Formula	Space group	System	Method	Remark	Result
Ce-alloyed polar Pca2₁ Hf0.5Zr0.5O2 with Ce on 6.25% of cation sites	-	(111) film, -2% biaxial strain, one Hf15Zr15Ce2O64 SQS, lowest-barrier unconstrained switching path found, 32 f.u.	GGA-PBEsol	not checked against measurements	polarization switching barrier 23.4 meV per formula unit
amorphous InGaZnO4 of low density (5.24 g/cm³)	-	O atom (bonded to 2 In and 1 Ga; 3.81 Å from the defect) at an O vacancy holding one H (charge +1; as H on metal; the missing O was bonded to 1 In, 1 Ga and 1 Zn; nearest metals In at 2.1 Å, Zn at 2.4 Å, Ga at 3.3 Å, In at 3.5 Å and Zn at 3.7 Å)	LAK on r2SCAN geometries	such values missed their lab check; a learned potential made the glass; includes a lasting rearrangement of the glass	¹⁷O NMR quadrupolar coupling parameter C_Q 4.14 MHz
Cl on O's site in amorphous In-Ga oxide (In:Ga = 3:1)	-	at an O site originally bonded to Ga at 1.81 Å, Ga at 1.99 Å, In at 2.10 Å	HSE	a learned potential made the glass; not checked against measurements; one site in one model; the ion has left its site, so it's more like an interstitial near a neutral vacancy	(+/−) CTL below the CBM -0.48 eV
B4C	Cm	interstitial Si	HSE	-	d_min(Si–C), q = +4 1.83 Å; d_min(Si–C), q = +2 1.91 Å; d_min(Si–B), q = -1 1.83 Å